DFT results

organosilicate glass (SiCOH) with 25% of the bridging O atoms replaced by CH2 (Si32C16O48H32 supercell), reaction Si-O + HCl → Si-Cl + H-O of one molecule with one Si-O bond, site selected for a low-energy activated complex, Si–O distance 1.63 Å, first shell of 3 O and 1 C for the attacked Si and 2 Si for the leaving O, Si–O–Si = 130°; rev-vdW-DF2 on r²SCAN+rVV10 geometries (remark: barely checked against measurements; the glass is a bond-switching model; probably about 0.2 eV too low, to judge by coupled cluster on molecules; the attacked bond doesn't fully break); transition-state energy (relative to the free gas and the empty glass): 0.78 eV; activation barrier (from the molecule's lowest state beside the bond): 1.26 eV
pristine molybdenum (110) substrate, surface Mo atom (bonded to 10 Mo, and to O of the adsorbate; 0.2 Å above the adsorbate-free surface's top heavy atom; one of 2 alike) beside intact adsorbed W(CO)6, θ = 0.89 nm⁻²; r²SCAN on r²SCAN+rVV10 geometries (remark: partly dissociated, with a bond stretched by over 18%); Bader charge of Mo (ground state): 0.17 e; Bader charge of Mo (with the core hole, counting its charge): -0.24 e; range of the initial-state Mo 3d5/2 shifts over the like atoms (highest less lowest): 0.05 eV
F-doped amorphous In-Zn-O (one F_O, In:Zn = 1:5), former O site (4 × Zn, originally 1.96, 1.99, 2.01, 2.09 Å), E_F at CB edge, vs. 1/2 F2 and 1/2 O2; DD-PBE0 (remark: a learned potential made the glass; not checked against measurements; one site in one model; includes a lasting rearrangement of the glass); formation energy (charge -1): 0.60 eV
the gas-phase dissociative ionization e⁻ + B(SiH3)Cl2 → BCl2⁺ + SiH3 + 2 e⁻; r²SCAN-D4//ωB97X-D3(BJ) (remark: not checked against measurements); thermochemical threshold energy at 0 K: 10.83 eV
wurtzite Al0.75Sc0.25N with carbon and oxygen impurities occupying 2.08% and 2.08% of the anion sublattice, respectively, relaxed lattice parameters and positions (zero stress), one Al36Sc12CN46O SQS, no configurational averaging; r²SCAN+rVV10 (remark: this method missed its lab check); electromechanical coupling kt²: 17.2 %
substrate-free HfO2 film 5 cation layers thick, cut parallel to the (111) plane of the non-polar Pbcn crystal, Miller indices referred to a 4.9 × 5.7 × 5.2 Å cell, clean surface; r²SCAN+rVV10 (remark: this method missed its lab check); change from the bulk in the spacing between cation layers 1 and 2 (counted from the surface, mean of both faces): -0.2 %; change from the bulk in the spacing between cation layers 2 and 3 (counted from the surface, mean of both faces): 0.1 %
tungsten carbide [P-6m2], random distribution of tungsten vacancies, 2.9 defects per 100 lattice sites, i.e. 6% of the W sublattice; DFT (PBEsol); density: 15.0 g/cm³; volume change from the perfect crystal with as many sites (uncertain by 0.5 points or more): -0.7 %
AlMe3 adsorbed on Cu(100), with half a layer of Cl in fourfold hollows (c(2×2)), intact molecule, surface coverage 0.99 nm^-2; r²SCAN+rVV10; deformation energy of the surface: 0.01 eV; deformation energy of the adsorbate: 0.03 eV; interaction energy of the deformed adsorbate and surface: -0.55 eV; nonlocal dispersion term of the adsorption energy: -0.32 eV
Si(100) (2×1) reconstructed surface with every dimer atom capped by one Cl, reaction aniline → NHPh* + H* (by N-H scission, opening one of the surface's Si-Si bonds), supercell area 1.18 nm², p_gas = 10 Pa; transition-state theory on optB88-vdW//r²SCAN+rVV10 (remark: r2SCAN+rVV10 missed its lab check on sticking probabilities; the product can fall back, so it assumes a further step that takes 1 s; with estimated vibrations); log10 of the net rate per site in s⁻¹, ignoring competing reactions (150 °C): -14.5; log10 of the net rate per site in s⁻¹, ignoring competing reactions (250 °C): -14.4; log10 of the net rate per site in s⁻¹, ignoring competing reactions (350 °C): -14.4; log10 of the net rate per site in s⁻¹, ignoring competing reactions (450 °C): -14.4
reaction Co(acac)3* + H* → Co(acac)2* + Hacac* on Co/Si-terminated CoSi(100), Hacac: acetylacetone (enol), acac: acetylacetonate; harmonic transition-state theory on optB88-vdW//rev-vdW-DF2 (remark: the same calculation in rev-vdW-DF2 missed its lab check on barriers; the saddle is only one stage's, and another may be higher; DFT didn't follow the whole path); log10 of the forward rate constant in s⁻¹ (200 °C, per site at unit coverages): 3.0; log10 of the forward rate constant in s⁻¹ (300 °C, per site at unit coverages): 4.8; log10 of the forward rate constant in s⁻¹ (400 °C, per site at unit coverages): 6.0; log10 of the backward rate constant in s⁻¹ (300 °C, per site at unit coverages): -6.0
In2O3 in the amorphous phase, O atom (bonded to 3 In at 2.10 to 2.12 Å), sample 4, generated by quenching, no defect introduced; HSE06 on r²SCAN geometries (remark: such values missed their lab check; a learned potential made the glass); quadrupole coupling C_Q of ¹⁷O: 5.22 MHz
adsorbed copper cluster of 3 atoms on graphene, lowest-lying isomer found, unreacted with the support; DFT (PBEsol) (remark: the same calculation in r2SCAN+rVV10 missed its lab check); binding energy per atom against isolated adatoms (positive if bound): 1.33 eV; energy to detach one atom as an isolated adatom: 1.73 eV; energy per atom relative to the bulk metal: 2.20 eV; binding energy per atom against free atoms (positive if bound): 1.88 eV
a Si dangling bond (backed by two N and one O) with added H near the interface of SiO2 on Si3N4, 0.7 Å into the amorphous Si3N4 from interface 2; r2SCAN meta-GGA (remark: one site in one model; this method missed its lab check); Si-H bond length (charge state 0): 1.460 Å; harmonic Si-H stretch wavenumber (charge state 0): 2348 cm-1; anharmonic Si-H stretch wavenumber (charge state 0): 2284 cm-1; harmonic Si-D stretch wavenumber (charge state 0): 1689 cm-1; anharmonic Si-D stretch wavenumber (charge state 0): 1656 cm-1
dissociation of Ti(cyclo[CCHCHCHCH])Cl3* into TiCl3* and cyclo[CCHCHCHCH]* on the Al-terminated Al3Ti(110) surface; harmonic transition-state theory on r²SCAN+rVV10//rev-vdW-DF2 (remark: the same calculation in rev-vdW-DF2 missed its lab check on barriers); log10 of the forward rate constant in s⁻¹ (200 °C): 5.9; log10 of the forward rate constant in s⁻¹ (300 °C): 7.2; log10 of the forward rate constant in s⁻¹ (400 °C): 8.1
elementary step SiI2OCH3* + * → SiIOCH3* + I* on TaSi2(10-12) with Si termination; harmonic transition-state theory on rev-vdW-DF2 (remark: this method missed its lab check on barriers); log10 of the forward rate constant in s⁻¹ (200 °C): 9.4; log10 of the forward rate constant in s⁻¹ (300 °C): 9.9; log10 of the forward rate constant in s⁻¹ (400 °C): 10.2
reaction Ti(N(CH3)2)Cl2* → TiCl2* + N(CH3)2* on Si-terminated C54-TiSi2(111); optB88-vdW//rev-vdW-DF2 (remark: the same calculation in rev-vdW-DF2 missed its lab check); activation barrier from the adsorbed reactant: 0.40 eV
Rh [Fm-3m], free-standing 1.1 nm thick (111) film, 5 atomic layers; PBEsol on rescaled r²SCAN geometries (remark: this method missed its lab check on elements' work functions); work function: 5.33 eV
Ag_4 cluster adsorbed on Al(111), most stable three-dimensional or standing geometry; r²SCAN+rVV10; shortest Ag-Ag distance within the cluster: 2.73 Å; shortest distance to a surface Al atom: 2.59 Å; net Hirshfeld spin moment on the cluster: 0.0 μB; adhesion energy against the free cluster frozen in this shape (positive if bound): 6.12 eV
neutral F atom interacting with a neutral Se atom in vacuum, lowest-energy electronic solution found, interaction potential in units of the bare nucleus–nucleus Coulomb energy; scalar-relativistic r²SCAN (remark: not checked against measurements); screening function (0.15 Å apart): 0.347; screening function (0.2 Å apart): 0.267; screening function (0.25 Å apart): 0.214; screening function (0.3 Å apart): 0.170; screening function (0.35 Å apart): 0.134; screening function (0.4 Å apart): 0.107
L12 TiIr3 [Pm-3m], r2SCAN structure; PBEsol + Boltzmann transport with a constant mean free path (remark: the same calculation in r2SCAN missed its lab check); ordinary weak-field Hall coefficient at 295 K (negative if electron-like): 1.60 ×10⁻¹⁰ m³/C
α-cristobalite SiO2(101) surface with a single-silanol density of 4.9 nm⁻², reaction O-MoCl4* + Si2H6 → O-MoHCl3* + SiH2(SiH3)Cl (ligand swap with a co-reactant; following O-H* + MoCl5 → O-MoCl4* + HCl; the grafted Mo is bonded to one O of the surface), 1.63 nm² surface cell; transition-state theory on HSE06-D3(BJ)//r²SCAN+rVV10 (remark: not checked against measurements); log10 of the rate constant of crossing the barrier in s⁻¹ (from the adsorbed state, 300 °C): 5.3; log10 of the rate constant of crossing the barrier in s⁻¹ (from the adsorbed state, 400 °C): 6.2
N on O's site in amorphous In-Ga-Zn oxide (In:Ga:Zn = 4:2:3), at an O site originally bonded to Zn at 2.08 Å, In at 2.11 Å, In at 2.18 Å, In at 2.21 Å, Fermi level at the conduction band minimum, against ½N2 and ½O2; DD-PBE0 (remark: a learned potential made the glass; not checked against measurements, and a related check on crystals missed; a single hole may be bound too weakly; one site in one model); formation energy (charge 0): 4.98 eV
gaseous SiF3(Me-amd), name: (N,N'-dimethylacetamidinato)trifluorosilane; ωB97X-D3(BJ); zero-point energy: 3.888 eV
gas-phase reaction ZrCl3(NHMe) → ZrHCl3 + HN=CH2; ωB97M-V//PBE0-D3(BJ) (remark: not checked against measurements); reaction enthalpy at 298 K: 235.3 kJ/mol; Gibbs energy of reaction at 298 K and 1 bar: 190 kJ/mol; Gibbs energy of reaction at 500 K and 1 bar: 158 kJ/mol; Gibbs energy of reaction at 700 K and 1 bar: 126 kJ/mol